DFT results

HISS run on S-decorated O vacancy close to the interface of Si4O5N2 on Si(001), 0.3 Å into the amorphous Si4O5N2 from interface 1 (remark: one site in one model; not checked against measurements) finished: binding energy E_b referenced to an isolated S atom, positive for a bound state, with the defect charge unchanged at 0 = 3.95 eV, energy gained on binding a free sulfur atom when the Fermi level lies at the valence band maximum of silicon = 3.95 eV, dissociation energy to release a free S atom with the Fermi level at midgap of Si (positive if bound) = 3.95 eV, S detachment energy to a free atom (electron chemical potential at the Si conduction band bottom, positive if bound) = 3.95 eV
r²SCAN+rVV10 run on OH-functionalized amorphous SiO2 (4.1 groups/nm²), reaction O-H* + O-P(NMe2)2* → (O)2P(NMe2)* + HNMe2 (later ligand exchange; following O-H* + P(NMe2)3 → O-P(NMe2)2* + HNMe2; the grafted P is bonded to one O of the surface), 1.45 nm² cell (remark: one patch of a glass that a learned potential made) finished: energy of the slab's highest occupied state with respect to vacuum after reaction and desorption of any gaseous byproduct = -6.30 eV, vacuum-aligned lowest empty level of the slab after reaction and purge of any gaseous product = -1.51 eV, change in slab dipole per cell along the outward normal from before to after the step, once any volatile product has left = -0.34 e Å